Calculated properties

## ScGaN2 (R-3m), lattice fixed to that of ScAlN2
mBJ results
conduction-band effective mass: 0.60 m0

## NaLiAg2In4S8 (C2), (001) biaxial strain, ε = +1.5%
r²SCAN results
conduction-band effective mass: 0.22 m0

## PbSi2C3 (P63mc), (11-20) biaxial strain, ε_∥ = +3%, ε_⊥ = 0
GGA-PBEsol results
remark: doubtful: the gap is so narrow that the bands may be inverted
conduction-band effective mass: 0.61 m0

## Ga3AlP3As (Cm), (001) biaxial strain, ε = +3%
r²SCAN results
remark: doubtful
conduction-band effective mass: 0.22 m0

## Sc3InS3Se3 (R3m)
PBE+D3(BJ) results
conduction-band effective mass: 0.58 m0

## HfSiO4 (P-6m2)
GGA-PBEsol results
conduction-band effective mass: 0.65 m0

## zinc tin trioxide (ZnSnO3) (R32), (0001) biaxial strain, ε = -2.4%
GGA-PBE results
conduction-band effective mass: 0.18 m0

## Sc3YAl2N6 (Pmm2)
mBJ results
remark: doubtful
conduction-band effective mass: 0.43 m0

## ScAlTe3 (P3m1)
r2SCAN+SOC results
conduction-band effective mass: 0.59 m0

## Sn2SbVO6 (Amm2), lattice fixed to that of Sn2SbNbO6
rev-vdW-DF2 results
remark: doubtful
conduction-band effective mass: 0.49 m0

## LaYSc2O6 (R32)
GGA-PBE results
conduction-band effective mass: 0.90 m0

## GaAlO3 (R3c), (0001) biaxial strain, ε = -1%
LDA results
conduction-band effective mass: 0.36 m0

## Sr2HfTiO6 (P4/mmm), +1% axial strain along [100] at fixed cross-section
GGA-PBEsol results
conduction-band effective mass: 0.64 m0

## Ga2Al2Sb3As (Pm)
PBE+D3 results
remark: doubtful: the gap is so narrow that the bands may be inverted
conduction-band effective mass: 0.03 m0

## Zr3Sn3N8 (R3)
GGA-PBE results
conduction-band effective mass: 0.29 m0

## Li8SiGeO8 (Amm2), uniaxial strain ε = -1.6% along [010]
GGA-PBEsol results
conduction-band effective mass: 0.64 m0